Calculated properties

Within PBEsol, the band of the O-H stretch of OH bonded to two Zn (one mode per cell) at the reacting site before the step O-H* + MoO2Cl2 → O-MoO2Cl* + HCl on OH-terminated amorphous InGaZnO4 (6.9 OH nm⁻²) (1.2 nm² per periodic cell) (remark: not checked against measurements; one small patch, and a learned potential made the glass) is found to have an out-of-plane IR intensity per cell of 15 km/mol. Within r²SCAN, N_O with added H near the a-Al2O3/a-InGaZn4O7 interface (6.4 Å into the a-InGaZn4O7 from interface 1) (remark: one site in one model; a metastable level in HSE06; the glass itself may hold the carrier; includes a wider rearrangement of the stack; the same calculation in HSE06 missed its lab check) is found to have a (+5/+4) charge transition level above the VBM of amorphous InGaZn4O7 of 0.34 eV and a (+4/+3) charge transition level above the VBM of amorphous InGaZn4O7 of 0.11 eV. Within G0W0 from r2SCAN + r2SCAN relaxation energies, the point defect As_{O} in rhombohedral yttrium oxyfluoride (R-3m, No. 166) (remark: a charge may not be stable; the host's gap may be too narrow; not converged with the cell's size; not checked against measurements) is found to have a charge-state transition level (1+/0) referenced to the VBM of 3.71 eV and a charge-state transition level (0/1-) referenced to the VBM of 3.90 eV. The etch step (*Ge)2(*GeH)Ge(NH2) + H2O(g) → (*Ge)2Ge(NH2)(OH) + *GeH2 (H2O breaking the Ge-Ge dimer bond) on Ge(100)-(2×1), with one H on each dimer atom (1.28 nm² cell) was studied in transition-state theory on HSE06-D3(BJ)//r2SCAN+rVV10 with a ωB97M-V cluster correction (remark: r2SCAN+rVV10 missed its lab check on barriers), where its log10 of the elementary-step rate per free surface site in s⁻¹ from the gas at p = 1 Torr and T = 25 °C equals -14.1, its log10 of the elementary-step rate per free surface site in s⁻¹ from the gas at p = 1 Torr and T = 250 °C equals -6.8, its log10 of the elementary-step rate per free surface site in s⁻¹ from the gas at p = 1 Torr and T = 600 °C equals -2.8, its log10(k/s⁻¹) for barrier crossing from the adsorbed state at 25 °C equals -9.8, its log10(k/s⁻¹) for barrier crossing from the adsorbed state at 250 °C equals -0.2 and its log10(k/s⁻¹) for barrier crossing from the adsorbed state at 600 °C equals 5.0. An O atom (bonded to 2 In and 2 Zn at 1.98 to 2.29 Å) in a-InZnO (In:Zn = 1:5) (quenched structure 5, no defects) was studied in r2SCAN with semicore states (remark: such values missed their lab check; a learned potential made the glass), where its ¹⁷O quadrupole coupling constant (C_Q) equals -2.84 MHz. a V_O carrying 2 extra H atoms near the amorphous SiO2/orthorhombic HfO2(100) interface (0.3 Å beyond interface 1, inside orthorhombic HfO2) was studied in HISS (remark: one site in one model; a metastable level in HSE06; the same calculation in HSE06 missed its lab check), where its (+2/+1) charge transition level above the VBM of orthorhombic HfO2 equals 5.54 eV and its (+1/0) charge transition level above the VBM of orthorhombic HfO2 equals 3.37 eV. Within PBEsol on r2SCAN geometries, K interstitial in a-Ti38B25N37 (relaxed from the largest voids, site-averaged) (remark: not checked against measurements; a learned potential made the glass) is found to have an E_sol vs. bulk K of 1.82 eV. The band of the O-H stretch of OH bonded to Zr (the highest in wavenumber of 3 such; one mode per cell) at the reacting site before the step Zr-O-H* + HfCl4 → Zr-O-HfCl3* + HCl (earlier: ZrCl4 binds at O-H and loses Cl as HCl, then H2O replaces the grafted group's Cl with OH, releasing HCl (three times)) on α-cristobalite SiO2(101) surface with 4.9 single silanol groups per nm² (1.6 nm² per periodic cell) was studied in rev-vdW-DF2 (remark: such values missed their lab check in r2SCAN+rVV10), where its ω_harm equals 3796 cm-1. The point defect Sr_{Hf} in baddeleyite-type hafnium oxide (charge -1, spin 1/2, about C1 symmetry, nucleus: Hf with 7 O at 2.03 to 2.28 Å, 3.89 Å from the atom with the most spin) was studied in HSE06 (remark: this charge is never the stable one; the isotropic part lacks core polarization), where its ¹⁷⁷Hf HFC principal value Aii (lowest in magnitude) equals 3.90 MHz, its principal component of A(¹⁷⁷Hf) with the second-largest magnitude equals 4.03 MHz and its ¹⁷⁷Hf A-tensor eigenvalue of largest magnitude equals 13.8 MHz. Within r²SCAN, the Vac_{N}-Si_{B} associate in h-boron nitride (P6_3/mmc, No. 194) (at the measured lattice, charge -2, atom: B with 2 N at 1.43 to 1.48 Å and 1 Si at 1.94 Å, 1.9 Å from the defect) is found to have a ground-state q_Bader(B) of 0.80 e and a defect-induced change in the Bader charge on boron of -1.42 e. Within RPBE on r2SCAN geometries, Bi interstitial in a-Ru80P20 (relaxed from the largest voids, site-averaged) (remark: not checked against measurements; a learned potential made the glass; other atoms move most in some hops) is found to have a saddle-point energy of the lowest-barrier hop relative to bulk Bi of 4.16 eV. Within rev-vdW-DF2, gaseous Os(cod)(acac)2 (from the P21/c crystal, 4 f.u. per primitive cell, hypothetical, assumed isostructural with the Ru analogue) is found to have a magnitude of the molecular dipole of 2.13 D, an average Os–O bond length of 2.082 Å and an average Os–C bond length of 2.157 Å.